At the HSE06 on r²SCAN+rVV10 geometries level, Y,Mo-codoped polar orthorhombic ZrO2 (Pca2₁) with 12.5% Y and 6.25% Mo on the cation sites (zero external stress, one special quasi-random Zr26Y4Mo2O64 cell, domain-wall-free switching with interchange of the spacer and polar layers) (remark: not checked against measurements) shows a switching barrier Eb of 11.9 meV per formula unit.
At the r²SCAN+rVV10 level, the reaction N2H4 → NHNH2* + H* (dissociative adsorption) on O-precovered Mo(110) (0.5 ML, 3-fold hollows, 2×1 overlayer) (1.12 nm² supercell) shows a transition-state interatomic distance of the H–N bond broken in the reaction of 1.43 Å and a lower bound on ν‡ (imaginary mode, absolute value) of 734 1/cm.